compound; system; method; remark; result
indium zinc oxide (amorphous, 1 In per 3 Zn); "Zn atom (bonded to 4 O; to 5 O without the defect; 3.37 Å from the defect) at interstitial H (charge +1; as a hydroxyl; nearest metals Zn at 2.2 Å, Zn at 2.3 Å, In at 2.7 Å, In at 2.8 Å and Zn at 2.9 Å)"; LAK on r²SCAN geometries; "such values missed their lab check; a learned potential made the glass"; quadrupole coupling C_Q of ⁶⁷Zn -28.4 MHz
a-InGaZnO₄ at a low density of 5.53 g/cm³; Zn atom (bonded to 4 O at 1.86 to 2.06 Å), quenched, defect-free, sample ID 6; LAK on r²SCAN geometries; "such values missed their lab check; a learned potential made the glass"; quadrupole coupling C_Q of ⁶⁷Zn -23.9 MHz
amorphous In-Ga-Zn oxide (In:Ga:Zn = 2:1:3); "Zn atom (bonded to 4 O; to 5 O without the defect; 2.39 Å from the defect) at an O vacancy (charge 0; the missing O was bonded to 1 In and 2 Zn; nearest metals In at 1.2 Å, Zn at 2.3 Å, Zn at 2.4 Å, In at 3.0 Å and Zn at 3.1 Å)"; r2SCAN meta-GGA; "such values missed their lab check; a learned potential made the glass; includes a lasting rearrangement of the glass"; "quadrupole coupling C_Q of ⁶⁷Zn 49.7 MHz; field-gradient asymmetry η 0.60"
amorphous mixed oxide of indium, gallium and zinc in the atomic proportions 3:1:2; "Zn atom (bonded to 4 O; 3.69 Å from the defect) at an O vacancy holding one H (charge +1; as H on metal; the missing O was bonded to 4 In; nearest metals In at 2.1 Å, In at 2.3 Å, In at 2.3 Å, In at 2.5 Å and Ga at 3.5 Å)"; r2SCAN meta-GGA; "such values missed their lab check; a learned potential made the glass; the sign means little, as η is near 1"; "quadrupole coupling C_Q of ⁶⁷Zn 16.8 MHz; field-gradient asymmetry η 0.98"
amorphous In-Ga-Zn oxide (In:Ga:Zn = 5:1:3); "Zn atom (bonded to 4 O; 2.82 Å from the defect) at interstitial H (charge -1; as H on metal; nearest metals In at 2.0 Å, In at 2.0 Å, Zn at 2.4 Å, Zn at 2.8 Å and In at 3.6 Å)"; LAK on r²SCAN geometries; "such values missed their lab check; a learned potential made the glass; usually not the lowest form at this charge"; quadrupole coupling C_Q of ⁶⁷Zn 20.8 MHz
amorphous mixed oxide of indium, gallium and zinc in the atomic proportions 1:1:2; "Zn atom (bonded to 4 O; to 5 O without the defect; 2.37 Å from the defect) at an O vacancy (charge 0; the missing O was bonded to 1 In, 1 Ga and 1 Zn; nearest metals Ga at 1.4 Å, In at 1.8 Å, Zn at 2.4 Å, Zn at 3.2 Å and Zn at 3.3 Å)"; LAK on r²SCAN geometries; "such values missed their lab check; a learned potential made the glass"; quadrupole coupling C_Q of ⁶⁷Zn 31.3 MHz
amorphous mixed oxide of indium, gallium and zinc in the atomic proportions 1:1:4; "Zn atom (bonded to 3 O; 3.78 Å from the defect) at an O vacancy (charge +2; the missing O was bonded to 1 In, 1 Ga and 1 Zn; nearest metals In at 2.2 Å, Zn at 2.3 Å, Ga at 2.8 Å, Zn at 3.1 Å and Zn at 3.4 Å)"; r2SCAN meta-GGA; "such values missed their lab check; a learned potential made the glass"; "quadrupole coupling C_Q of ⁶⁷Zn 52.5 MHz; field-gradient asymmetry η 0.38"
amorphous mixed oxide of indium, gallium and zinc in the atomic proportions 4:2:3; "Zn atom (neighbours O at 1.92, 1.98, 2.13 and 2.29 Å; H at 1.69 Å; nearest metal Ga at 2.99 Å; 1.69 Å from the defect) at interstitial H (charge -1; as H on metal; nearest metals Zn at 1.7 Å, In at 2.0 Å, Ga at 2.5 Å, Zn at 3.0 Å and In at 3.1 Å)"; r2SCAN meta-GGA; "such values missed their lab check; a learned potential made the glass; usually not the lowest form at this charge; includes a lasting rearrangement of the glass"; "quadrupole coupling C_Q of ⁶⁷Zn 17.5 MHz; field-gradient asymmetry η 0.48"
amorphous mixed oxide of indium, gallium and zinc in the atomic proportions 1:2:1; "Zn atom (bonded to 5 O; to 4 O without the defect; 3.90 Å from the defect) at an O vacancy holding one H (charge -1; as H on metal; the missing O was bonded to 1 In, 2 Ga and 1 Zn; nearest metals Zn at 1.8 Å, In at 2.2 Å, Ga at 2.4 Å, Ga at 3.1 Å and Zn at 3.4 Å)"; LAK on r²SCAN geometries; "such values missed their lab check; a learned potential made the glass; it may ionize in a larger cell; metals trap two of the electrons, and in HSE06 such forms are almost never as stable as charge +1"; quadrupole coupling C_Q of ⁶⁷Zn 22.2 MHz
gallium zinc oxide (amorphous, 1 Ga per 2 Zn); "Zn atom (bonded to 4 O; 3.27 Å from the defect) at an O vacancy holding one H (charge -1; as H on metal; the missing O was bonded to 4 Zn; nearest metals Zn at 1.6 Å, Zn at 1.8 Å, Zn at 1.9 Å, Zn at 2.1 Å and Zn at 2.9 Å)"; LAK on r²SCAN geometries; "such values missed their lab check; a learned potential made the glass; it may ionize in a larger cell; metals trap two of the electrons, and in HSE06 such forms are almost never as stable as charge +1"; quadrupole coupling C_Q of ⁶⁷Zn -7.9 MHz
amorphous mixed oxide of indium, gallium and zinc in the atomic proportions 2:1:2; Zn atom (bonded to 4 O at 1.90 to 2.06 Å), quenched, defect-free, sample ID 4; LAK on r²SCAN geometries; "such values missed their lab check; a learned potential made the glass"; quadrupole coupling C_Q of ⁶⁷Zn 20.3 MHz
gallium zinc oxide (amorphous, 2 Ga per 1 Zn); Zn atom (bonded to 4 O at 1.91 to 2.02 Å), quenched, defect-free, sample ID 2; HSE06 on r²SCAN geometries; "such values missed their lab check; a learned potential made the glass"; quadrupole coupling C_Q of ⁶⁷Zn 21.4 MHz
indium zinc oxide (amorphous, 1 In per 1 Zn); "Zn atom (bonded to 4 O; 3.11 Å from the defect) at interstitial H (charge -1; as H on metal; nearest metals Zn at 1.6 Å, In at 2.1 Å, In at 2.3 Å, Zn at 2.6 Å and Zn at 3.1 Å)"; r2SCAN meta-GGA; "such values missed their lab check; a learned potential made the glass; usually not the lowest form at this charge; includes a lasting rearrangement of the glass"; "quadrupole coupling C_Q of ⁶⁷Zn -24.7 MHz; field-gradient asymmetry η 0.35"
amorphous mixed oxide of indium, gallium and zinc in the atomic proportions 1:3:2; Zn atom (bonded to 4 O at 1.94 to 2.10 Å), quenched, defect-free, sample ID 4; HSE06 on r²SCAN geometries; "such values missed their lab check; a learned potential made the glass"; quadrupole coupling C_Q of ⁶⁷Zn 17.1 MHz
indium zinc oxide (amorphous, 1 In per 2 Zn); "Zn atom (bonded to 4 O; 3.13 Å from the defect) at an O vacancy (charge +2; the missing O was bonded to 4 In; nearest metals In at 2.1 Å, In at 2.2 Å, In at 2.4 Å, In at 2.8 Å and Zn at 3.0 Å)"; r2SCAN meta-GGA; "such values missed their lab check; a learned potential made the glass; includes a lasting rearrangement of the glass; the sign means little, as η is near 1"; "quadrupole coupling C_Q of ⁶⁷Zn -12.2 MHz; field-gradient asymmetry η 0.98"